Simulation summary

Task: estimate the r²SCAN result for RbNi4As3 in #123.
Answer: ρ × λ (worst axis) 454 ×10⁻¹⁶ Ω m²

Q: What does r²SCAN give for YZr8 in #139?
A: The spectral position of the reflectivity minimum is 460 nm and the minimum reflectance of the dip is 52 %.